cation-deficient rocksalt Zn₀.₆₇Mg₀.₃₃O with 4.17% La and 2.08% compensating vacancies on the cation sublattice, unstressed, disorder represented by a single Zn₂₉Mg₁₆La₂O₄₈ quasirandom cell; PBEsol (remark: the same calculation in r2SCAN+rVV10 missed its lab check); energy relative to the wurtzite phase: 77.1 meV per formula unit
rs-AlN with 25 cation% Be and 25 cation% Sn, unstressed, disorder represented by a single Al₂₄Be₁₂Sn₁₂N₄₈ quasirandom cell; LDA (remark: the same calculation in r2SCAN+rVV10 missed its lab check); energy relative to the wurtzite phase: 388.5 meV per formula unit
BeO, layered hexagonal, buckling suppressed by constraint, Zn dopant on 41.7% of cation sites, unstressed, disorder represented by a single Be₂₈Zn₂₀O₄₈ quasirandom cell; PBEsol (remark: not checked against measurements); energy relative to the wurtzite phase: 248.4 meV per formula unit
(Be, Ti) co-doped layered hexagonal GaN with 12.5% Be and 12.5% Ti on the cation sites, layers held flat, unstressed, disorder represented by a single Ga₃₆Be₆Ti₆N₄₈ quasirandom cell; LDA (remark: not checked against measurements); energy relative to the wurtzite phase: 327.4 meV per formula unit
rock salt Al0.67Sc0.33N with Zn on 4.17% of the cation sites and O on 4.17% of the anion sites, stress-free, one quasi-random Al30Sc16Zn2N46O2 cell; r2SCAN (remark: the same calculation in r2SCAN+rVV10 missed its lab check); energy relative to the wurtzite phase: 164.1 meV per formula unit
zinc-blende-type AlN alloyed with Li and Hf at cation fractions of 12.5% and 25%, respectively, unstressed, disorder represented by a single Al₃₀Hf₁₂Li₆N₄₈ quasirandom cell; LDA (remark: not checked against measurements); energy relative to the wurtzite phase: 153.7 meV per formula unit
rs-AlN with 25 cation% Ca and 25 cation% Sn, unstressed, disorder represented by a single Al₂₄Ca₁₂Sn₁₂N₄₈ quasirandom cell; LDA (remark: the same calculation in r2SCAN+rVV10 missed its lab check); energy relative to the wurtzite phase: 138.4 meV per formula unit
vacancy-compensated In-doped Zn₀.₆₇Mg₀.₃₃O in the layered hexagonal phase, kept flat, with 4.17% In and 2.08% vacancies per cation site, unstressed, disorder represented by a single Zn₂₉Mg₁₆In₂O₄₈ quasirandom cell; HSE06 on r2SCAN+rVV10 geometries (remark: not checked against measurements); energy relative to the wurtzite phase: 38.3 meV per formula unit
rs-AlN with 16.7 cation% Li and 16.7 cation% P, unstressed, disorder represented by a single Al₃₂Li₈P₈N₄₈ quasirandom cell; HSE06 on r2SCAN+rVV10 geometries (remark: the same calculation in r2SCAN+rVV10 missed its lab check); energy relative to the wurtzite phase: 180.3 meV per formula unit
zinc-blende-type GaN alloyed with Mg and Sn at cation fractions of 8.33% and 8.33%, respectively, unstressed, disorder represented by a single Ga₄₀Mg₄Sn₄N₄₈ quasirandom cell; r2SCAN+rVV10 (remark: not checked against measurements); energy relative to the wurtzite phase: 5.6 meV per formula unit
zinc blende AlN with Mg on 12.5% of the cation sites and Hf on 12.5% of the cation sites, stress-free, one quasi-random Al36Mg6Hf6N48 cell; r2SCAN (remark: not checked against measurements); energy relative to the wurtzite phase: 37.3 meV per formula unit
zinc-blende-type AlN alloyed with Ga and Gd at cation fractions of 16.7% and 16.7%, respectively, unstressed, disorder represented by a single Al₃₂Ga₈Gd₈N₄₈ quasirandom cell; r2SCAN+rVV10 (remark: not checked against measurements; sensitive to the k-mesh or electronic state); energy relative to the wurtzite phase: 43.5 meV per formula unit
layered hexagonal (held flat) GaN with Ca on 16.7% of the cation sites and Sn on 16.7% of the cation sites, stress-free, one quasi-random Ga32Ca8Sn8N48 cell; HSE06 on r2SCAN+rVV10 geometries (remark: not checked against measurements); energy relative to the wurtzite phase: 330.9 meV per formula unit
(Mg, Sn) co-doped layered hexagonal AlN with 8.33% Mg and 8.33% Sn on the cation sites, layers held flat, unstressed, disorder represented by a single Al₄₀Mg₄Sn₄N₄₈ quasirandom cell; LDA (remark: not checked against measurements); energy relative to the wurtzite phase: 186.0 meV per formula unit
(Mg, Hf) co-doped layered hexagonal Al₀.₆₇Sc₀.₃₃N with 4.17% Mg and 4.17% Hf on the cation sites, layers held flat, unstressed, disorder represented by a single Al₂₈Sc₁₆Hf₂Mg₂N₄₈ quasirandom cell; r2SCAN+rVV10 (remark: not checked against measurements); energy relative to the wurtzite phase: 45.8 meV per formula unit
layered hexagonal (held flat) Zn0.67Mg0.33O with Sc on 12.5% of the cation sites and compensating vacancies on 6.25% of the cation sites, stress-free, one quasi-random Zn23Mg16Sc6O48 cell; HSE06 on r2SCAN+rVV10 geometries (remark: not checked against measurements); energy relative to the wurtzite phase: -0.6 meV per formula unit
(Sr, Ti) co-doped layered hexagonal AlN with 4.17% Sr and 4.17% Ti on the cation sites, layers held flat, unstressed, disorder represented by a single Al₄₄Sr₂Ti₂N₄₈ quasirandom cell; r2SCAN+rVV10 (remark: not checked against measurements); energy relative to the wurtzite phase: 237.0 meV per formula unit
rock-salt phase of GaN containing 18.8 at.% Ca (cation basis) with a compensating N-site vacancy fraction of 6.25%, unstressed, disorder represented by a single Ga₃₉Ca₉N₄₅ quasirandom cell; LDA (remark: the same calculation in r2SCAN+rVV10 missed its lab check); energy relative to the wurtzite phase: 399.6 meV per formula unit
rock salt ZnO with Mn on 4.17% of the cation sites, stress-free, one quasi-random Zn46Mn2O48 cell; r2SCAN (remark: the same calculation in r2SCAN+rVV10 missed its lab check); energy relative to the wurtzite phase: 197.5 meV per formula unit
layered hexagonal BeO, held flat, at zero stress; r2SCAN+rVV10 (remark: not checked against measurements); energy relative to the wurtzite phase: 290.6 meV per formula unit
rs-GaN with 25 cation% Zn and 25 cation% Sn, unstressed, disorder represented by a single Ga₂₄Zn₁₂Sn₁₂N₄₈ quasirandom cell; HSE06 on r2SCAN+rVV10 geometries (remark: the same calculation in r2SCAN+rVV10 missed its lab check); energy relative to the wurtzite phase: 650.6 meV per formula unit
(Zn, Zr) co-doped layered hexagonal Al₀.₇₅Sc₀.₂₅N with 8.33% Zn and 8.33% Zr on the cation sites, layers held flat, unstressed, disorder represented by a single Al₂₈Sc₁₂Zr₄Zn₄N₄₈ quasirandom cell; HSE06 on r2SCAN+rVV10 geometries (remark: not checked against measurements); energy relative to the wurtzite phase: 75.9 meV per formula unit
vacancy-compensated Hf-doped ZnO in the layered hexagonal phase, kept flat, with 4.17% Hf and 4.17% vacancies per cation site, unstressed, disorder represented by a single Zn₄₄Hf₂O₄₈ quasirandom cell; LDA (remark: not checked against measurements); energy relative to the wurtzite phase: 84.5 meV per formula unit
yttrium-doped bulk AlN in the graphite-like hexagonal phase (sheets held planar, 8.33% doping on a cation basis, dopants filling neighboring sheets one by one), no applied stress or strain, modeled with an Al₄₄Y₄N₄₈ cell; r2SCAN+rVV10 (remark: not checked against measurements); energy relative to the wurtzite phase: 224.0 meV per formula unit
Zn₀.₆₇Mg₀.₃₃O, layered hexagonal, buckling suppressed by constraint, Ca dopant on 8.33% of cation sites, unstressed, disorder represented by a single Zn₂₈Mg₁₆Ca₄O₄₈ quasirandom cell; PBEsol (remark: not checked against measurements); energy relative to the wurtzite phase: 40.8 meV per formula unit
rs-GaN with 8.33 cation% Mg and 4.17 cation% Ta, unstressed, disorder represented by a single Ga₄₂Mg₄Ta₂N₄₈ quasirandom cell; r2SCAN+rVV10 (remark: this method missed its lab check); energy relative to the wurtzite phase: 712.8 meV per formula unit
zinc-blende-type AlN alloyed with Ga and La at cation fractions of 16.7% and 16.7%, respectively, unstressed, disorder represented by a single Al₃₂Ga₈La₈N₄₈ quasirandom cell; r2SCAN (remark: not checked against measurements; sensitive to the k-mesh or electronic state); energy relative to the wurtzite phase: 26.7 meV per formula unit
rock salt ZnO with Ga on 12.5% of the cation sites and compensating vacancies on 6.25% of the cation sites, stress-free, one quasi-random Zn39Ga6O48 cell; r2SCAN (remark: the same calculation in r2SCAN+rVV10 missed its lab check); energy relative to the wurtzite phase: 120.4 meV per formula unit
layered hexagonal (held flat) BeO with Zn on 4.17% of the cation sites, stress-free, one quasi-random Be46Zn2O48 cell; r2SCAN (remark: not checked against measurements); energy relative to the wurtzite phase: 261.5 meV per formula unit
zinc blende AlN with In on 12.5% of the cation sites and Y on 12.5% of the cation sites, stress-free, one quasi-random Al36In6Y6N48 cell; r2SCAN (remark: not checked against measurements); energy relative to the wurtzite phase: 58.3 meV per formula unit
zinc-blende-type GaN alloyed with Sr and Sn at cation fractions of 12.5% and 12.5%, respectively, unstressed, disorder represented by a single Ga₃₆Sr₆Sn₆N₄₈ quasirandom cell; LDA (remark: not checked against measurements); energy relative to the wurtzite phase: 16.8 meV per formula unit
(Zn, Ti) co-doped layered hexagonal Al₀.₇₅Sc₀.₂₅N with 8.33% Zn and 8.33% Ti on the cation sites, layers held flat, unstressed, disorder represented by a single Al₂₈Sc₁₂Ti₄Zn₄N₄₈ quasirandom cell; PBEsol (remark: not checked against measurements); energy relative to the wurtzite phase: 41.8 meV per formula unit